Computed values

α-cristobalite SiO2(101) with 4.9 single silanols per nm², surface O atom (bonded to Si, and to Hf of the adsorbate; 0.3 Å below the adsorbate-free surface's top heavy atom) beside the adsorbed product of the step O-Hf(NEt2)3* + H2S → O-Hf(NEt2)2(SH)* + HNEt2 (earlier: Hf(NEt2)4 binds at O-H and loses NEt2 as HNEt2), coverage 0.61 per nm² / HSE06 ΔSCF on r2SCAN+rVV10 geometries (remark: its lab check passed, but had no case like this; the product may have lower forms) / O 1s BE (vs. E_vac of the adsorbate-free surface, one-point calibration to experiment) 536.35 eV / oxygen 1s core-electron binding energy shift (ΔCEBE) from the same level in the substrate -1.61 eV
bare monoclinic HfO2(001), O atom (in C2H5O; bonded to C, and to 2 Hf of the surface) of reacted Si(OEt)4 (split into C6H15O3Si (on Hf and O) and C2H5O (on Hf)), coverage 0.95 per nm² / HSE06 ΔSCF on r2SCAN+rVV10 geometries (remark: its lab check passed, but had no case like this; the surface is metastable, as it has a lower form; other products may be lower) / O 1s BE (vs. E_vac of the adsorbate-free surface, one-point calibration to experiment) 537.07 eV / oxygen 1s core-electron binding energy shift (ΔCEBE) from the same level in the substrate 1.02 eV
bare α-Al2O3(0001), surface O atom (bonded to 3 Al, and to Si of the adsorbate; level with the adsorbate-free surface's top heavy atom) beside intact adsorbed SiH2, coverage 0.73 per nm² / PBEsol ΔSCF on r2SCAN+rVV10 geometries (remark: its lab check passed, but had no case like this; at best metastable, as a reacted form is lower) / O 1s BE (vs. E_vac of the adsorbate-free surface, one-point calibration to experiment) 536.52 eV / oxygen 1s core-electron binding energy shift (ΔCEBE) from the same level in the substrate 1.05 eV
clean Cu2O(111), surface O atom (bonded to 2 Cu, and to C of the adsorbate; 0.1 Å above the adsorbate-free surface's top heavy atom) beside intact adsorbed Mo(CO)6, coverage 0.81 per nm² / PBEsol ΔSCF on r2SCAN+rVV10 geometries (remark: its lab check passed, but had no case like this; another termination may be more stable; the surface is metastable, as it has a lower form; partly dissociated, with a bond stretched by over 18%; includes a rearrangement of the slab; a bond of the surface opens; less sure, as electrons probably drifted into a level that the hole pulls down) / O 1s BE (vs. E_vac of the adsorbate-free surface, one-point calibration to experiment) 537.07 eV / oxygen 1s core-electron binding energy shift (ΔCEBE) from the same level in the substrate 1.06 eV
Si(111) surface with each outermost Si atom capped by one Cl atom, O atom (bonded to 2 Si of the surface) of reacted H2O2 (split into H2O (with no bond to the surface) and O (on Si)), coverage 0.87 per nm² / HSE06 ΔSCF on r2SCAN+rVV10 geometries (remark: other products may be lower) / O 1s BE (vs. E_vac of the adsorbate-free surface, one-point calibration to experiment) 536.74 eV
clean wz-ZnO(10-10) surface, O atom (in C2H3O2; bonded to C, and to Zn of the surface; one of 2 alike) of reacted acetic acid (split into C2H3O2 (on Zn) and H (on O)), coverage 0.75 per nm² / HSE06 ΔSCF on r2SCAN+rVV10 geometries (remark: other products may be lower) / O 1s BE (vs. E_vac of the adsorbate-free surface, one-point calibration to experiment) 536.96 eV / oxygen 1s core-electron binding energy shift (ΔCEBE) from the same level in the substrate 1.58 eV
bare monoclinic ZrO2(-111), surface O atom (bonded to 2 Zr, and to Zr of the adsorbate; 0.1 Å above the adsorbate-free surface's top heavy atom) beside intact adsorbed Zr(NMe2)4, coverage 0.75 per nm² / r2SCAN ΔSCF on r2SCAN+rVV10 geometries (remark: its lab check passed, but had no case like this; at best metastable, as a reacted form is lower) / O 1s BE (vs. E_vac of the adsorbate-free surface, one-point calibration to experiment) 534.54 eV / oxygen 1s core-electron binding energy shift (ΔCEBE) from the same level in the substrate -0.61 eV / initial-state component of the O 1s binding energy shift with respect to the substrate line -0.61 eV / final-state component of the O 1s CLS (referenced to the substrate line) 0.00 eV
adsorbate-free Ta (110) facet, O atom (bonded to H and C, and to 2 Ta of the surface) of intact adsorbed iPrOH, coverage 0.81 per nm² / r2SCAN ΔSCF on r2SCAN+rVV10 geometries (remark: at best metastable, as a reacted form is lower) / binding energy of the O 1s photoemission line (zero at the Fermi level, calibrated using one measured line) 533.65 eV